Calculated properties

When LiO2Cl in #138 is calculated with rev-vdW-DF2, the calculated band gap is 2.43 eV.
When CsKMgPb in #40 is calculated with SCAN, the volume per atom is 44.3 Å³/atom.
When FeCo4Pt in #191 is calculated with PBEsol+DMFT, the calculated band gap is 0.00 eV.
We ran evGW@r2SCAN on PtSeO4 in #63 (using the NiSeO4 cell parameters) and found that its calculated band gap is 1.77 eV.
We ran DFT (PBEsol) on Ac2SeTeH2 in #164 (remark: without LO-TO splitting) and found that its maximum zone-center phonon frequency (no LO-TO splitting) is 955 cm-1.
We ran vdW-DF3-opt2 on Zr3ReAl3Si2 in #189 (uniaxially strained by +3% along [0001]) and found that its D(E) averaged from about 0.2 eV below to about 0.2 eV above EF is 0.563 states/eV per atom.
We ran rSCAN on PdPt3Si4 in #8 and found that its calculated band gap is 0.00 eV.
We ran DFT (PBEsol) on TiBi2FeO6 in #148 (-3% biaxial strain parallel to (0001)) and found that its volume per atom is 11.8 Å³/atom.
When Pb2HfNbO6 in #123 (P4/mmm ordered phase, 33% dissimilar pairs) is calculated with HLE17, the calculated band gap is 0.00 eV.
We ran HSE06+D3(BJ) on C14N2H6TeSe in P1 (remark: doubtful: the cell isn't fully relaxed) and found that its calculated lowest direct band-gap energy E_dir is 2.285 eV and its reciprocal of the direction-averaged inverse hole effective mass is 0.504 mₑ.
When B5AlN4P2 in #146 is calculated with r2SCANh, the calculated lowest direct band-gap energy E_dir is 3.569 eV.
We ran hybrid DFT (HSE06) on HgZn2Te3 in #8 (ordered Imm2 structure) and found that its density is 6.387 g cm⁻³ and its average nearest-neighbor distance is 2.687 Å.